[r2SCAN] CdTlRbSe2 (No. 12), substitutional lead impurity at the thallium site (Pb_Tl), 25% Pb: theoretical largest eigenvalue gap in the neighborhood of the Fermi level = 1.341 eV, theoretical energy gap between occupied and unoccupied states = 0.000 eV
[r2SCAN] MoTiC2 (No. 166), substitutional lead impurity at the molybdenum site (Pb_Mo), 1 in 7: cell length a = 3.105 angstrom, unit-cell parameter c = 15.19 angstrom, mean distance between the dopant and its 6 nearest neighbours = 2.317 angstrom, volume change per atom = 3.599 %
[r2SCAN+rVV10] Sc2TeS (No. 194), neutral oxygen in an interstitial position (O_i), 32-atom cell, from the pure elements: E_form = -3.14 eV
[optB88-vdW] Ba2Se3 (010) (No. 2), 14.7 Å film: ionization potential (IP) = 3.74 eV